Formula, Case, Functional, Average length of the bonds undergoing the stretching vibration [Å], Cartesian IFC between the bonded atoms in the bond direction [eV/Å²], Portion of the band attributable to the stated motion [%]
α-cristobalite SiO2(101) slab bearing 4.9 single silanols (≡Si-OH) per square nanometer of surface, "band of the antisymmetric N-C stretch of CH3 bonded to N (mixed with the rock of CH3 bonded to N; one mode per cell) at the reacting site before the step O-Hf(C5H5)(NMe2)(OH)* + H2O → O-Hf(C5H5)(OH)2* + HNMe2 (earlier: HfCp(NMe2)3 binds at O-H and loses NMe2 as HNMe2, then H2O replaces the grafted group's NMe2 with OH, releasing HNMe2), cell area 1.6 nm²", r2SCAN+rVV10, 1.456, 19.7, 57